DFT-HSE06 predicts that YNi4Ga (Cmmm) has a lowest optical phonon frequency at Γ (imaginary shown as negative) of 102.9 cm^-1.